DFT results

* tetragonal OPoTh (P4/nmm, No. 129): r²SCAN+D3(BJ) volume per atom 25.0 Å3/atom
* tetragonal AuGeLa2 (P4/mmm, No. 123): DFT-PBEsol bulk elastic modulus 68 GPa
* Rb4AuI2Cl (P2/m), neutral I vacancy (site 2 of 2), 32-atom cell: DFT-PBEsol total spin moment per cell 0.995 μB, maximum local spin moment 0.025 μB
* tetragonal F4Zr (I41/amd, No. 141), Hf incorporated on the Zr sublattice, substituted fraction x = 1/8: PET-OMat-S (machine-learned potential) substitution energy E_sub -0.33 eV
* orthorhombic B2Ru: BEEF-vdW mean density of states in a window of roughly ±0.4 eV centred on E_F 0.253 states/eV per atom
* rhombohedral Al3GePd3Pt (R3, No. 146): DFT-r2SCAN unit cell dimension a 6.934 Å, unit-cell parameter c 8.412 Å
* tetragonal C3Si2W (I-4m2, No. 119): rMS-RPBEl mean density of states in a window of roughly ±0.2 eV centred on E_F 0.539 states/eV per atom
* rhombohedral BiF6Rb3 (R3, No. 146), neutral Rb-site vacancy (site 1 of 3), 30 atoms per supercell: DD-RSH-CAM theoretical E_gap (HOMO-LUMO) 4.727 eV, total spin moment per cell 1 μB, maximum local spin moment 0.220 μB
* tetragonal BMg3N3(110) (P4/mmm, No. 123), film thickness 4.4 Å: HSE12s CBM depth below vacuum 2.80 eV
* BaTiBi3 (P63/mmc): DFT-PBEsol mean density of states in a window of roughly ±0.2 eV centred on E_F 0.612 states/eV per atom, shear modulus (VRH average) 12.75 GPa, Young's modulus (Voigt–Reuss–Hill average) 35.04 GPa, C11 61.18 GPa, C12 41.75 GPa, C13 37.16 GPa
* trigonal Si2Ta (P3212, No. 153), Co incorporated on the Ta sublattice, substituted fraction x = 1/9: DFT-PBEsol substitution energy E_sub 1.90 eV
* hexagonal AlCu3Ti2(10-10) (P63/mmc, No. 194), film thickness 8.5 Å: DFT-r2SCAN mean density of states in a window of roughly ±0.2 eV centred on E_F 0.621 states/eV per atom, electron spin polarization in an energy window around E_F 14.95 %, maximum local spin moment 1.224 μB
* In7GaP4As4 (Pmm2), S substituting for As (next to 4 In), 1 in 8: r²SCAN+D4 (remark: doubtful) substitution energy E_sub -0.21 eV
* orthorhombic F6Pb2Sr (Immm, No. 71): DFT (LDA) volume per atom 16.2 Å3/atom
* rhombohedral Sb2Se2Te (R-3m, No. 166), vanadium incorporated on the Sb sublattice, substituted fraction x = 1/14: rVV10 (remark: doubtful) substitution energy E_sub -0.37 eV
* monoclinic Al3As2Ga5P6 (Cm, No. 8), Si incorporated on the P sublattice (site 4 of 6), substituted fraction x = 1/12: DFT-HSE06 theoretical largest E_g near the Fermi energy 1.684 eV, theoretical E_gap (HOMO-LUMO) 0.000 eV
* monoclinic Fe4Mn3(100) (C2/m, No. 12), film thickness 8.0 Å: DFT-HSE06 mean density of states in a window of roughly ±0.2 eV centred on E_F 0.340 states/eV per atom, electron spin polarization in an energy window around E_F -41.87 %, maximum local spin moment 3.926 μB
* cubic AuPSr(001) (P213, No. 198), film thickness 6.5 Å: r²SCAN+SOC VBM depth below vacuum 3.60 eV
* β-W, substitutional Pb (12-fold site), substituted fraction x = 1/32: DFT-HSE06 mean density of states in a window of roughly ±0.4 eV centred on E_F 0.422 states/eV per atom
* Sc2SeS (R3m), neutral C interstitial, 52-atom cell: r²SCAN+D3(BJ) (remark: doubtful: the average over energy may be far from the value at the Fermi level itself, and can even change the other way) mean density of states in a window of roughly ±0.4 eV centred on E_F 0.305 states/eV per atom
* C15 Co2Ti, Hf incorporated on the Co sublattice, substituted fraction x = 1/16: DFT-PBEsol substitution energy E_sub 1.21 eV
* CaF2-type Al2Pt(311), film thickness 7.1 Å: DFT-r2SCAN E_surf 1.85 J/m2
* monoclinic AlCuTe2 (Pm, No. 6), 2D slab, 2-layer-thick film: rVV10 CBM depth below vacuum 3.69 eV
* ScCu5Sn2 (P4/mmm): r²SCAN+SOC mean density of states in a window of roughly ±0.4 eV centred on E_F 0.314 states/eV per atom